DFT results

K3YCl6 (R-3) / HSE06 / electron effective mass 0.48 m0
HfSc2N3 (#164), P_N center (next to 3 Hf and 3 Sc), on 1 of 12 sublattice sites / HSE06 / density of states within about 0.4 eV of the Fermi energy 0.150 states/eV per atom
RuCrMo2N4 (#156) / r2SCAN / density of states within about 0.2 eV of the Fermi energy 0.612 states/eV per atom
Fr2Na3I5 (C2/m), (010) surface, 7.4 Å film / HSE03 / computed Eg^dir 3.468 eV
Ir3Ca5S9O3 (#189) / HSE06 / near-EF spin polarization 43.44 % / largest local magnetic moment (spin contribution) 0.313 Bohr magnetons
Ga2SSeTe (010) (#8), 3.9 Å thick layer / MS1 / computed Eg^dir 2.455 eV
HfY2O5 (#15), neutral V_Hf center, 32-site supercell / LC-ωPBE (remark: doubtful: the cell, or its vacuum, may be too small for this result) / computed largest Eg near the Fermi energy 7.875 eV / computed energy of the lowest unoccupied state relative to the highest occupied state 7.875 eV / net magnetic moment of the simulation cell (spin only) 2 Bohr magnetons / largest local magnetic moment (spin contribution) 0.849 Bohr magnetons
InPtZr (110) (#216), 6.7 Å thick layer / HSE06 / computed bandgap 0.00 eV
GaZnMg (11-20) (#187), 8.7 Å thick layer / PBEsol+D3(BJ) / work function Φ 4.26 eV
PtLa (#225) / sX-LDA / density of states within about 0.2 eV of the Fermi energy 0.475 states/eV per atom / mean Fermi velocity ⟨vF⟩ 7.713 10⁵ m/s
VMg5O6 (010) (#12), 4.5 Å thick layer / HSE06 / largest local magnetic moment (spin contribution) 1.820 Bohr magnetons
Ni3Mn (#194) / PBEsol / enthalpy of formation -0.06 eV per atom